DFT results

acetylacetone (enol) adsorbed on W(110), with half a layer of O in threefold hollows (2×1), coverage 0.88 per nm², intact by rev-vdW-DF2 -> shortest bond from adsorbate O to surface W 2.10 Å